Calculations on a two-dimensional crystal of Sn₃HfSe₈ in P2/m, No. 10 (thickness 1 layer) with PBE+D3(BJ) yield a cleaving energy of 0.36 J/m2.